Crystal	Space group	Functional	Remark	Highest optical phonon frequency at Γ [cm⁻¹]
In2PSb	P3m1, No. 156	PET-OMat-S (machine-learned potential)	without LO-TO splitting	275
In2Al3PAs4	Imm2, No. 44	PET-OMAD-S+D3(BJ) (machine-learned potential)	without LO-TO splitting	410